First-principles data

cubic Ba2MgSO6 (110) (space group Fm-3m), film 5.5 angstroms in thickness by r2SCAN meta-GGA -> CBM depth below vacuum 2.87 eV